{"formula": "thermal ALD of Cu on Cu(111) from Cu(hfac)2, then CH3CH2I, then H2", "case": "doses: 10 Pa for 2 s then 100 Pa for 10 s then 100 Pa for 10 s, with 5 s purges, hfac: hexafluoroacetylacetonate", "xc": "a mean-field microkinetic model on rev-vdW-DF2 (worse than guessing on published processes)", "remark": "this model missed its lab check; the precursor already loosens a ligand as it lands; the model has no sink for the precursor's carbon, so any that stays limits growth; self-limited growth, with solid C favoured; not yet steady", "net GPC (Cu, 200 °C) [atoms/nm²]": 0.16}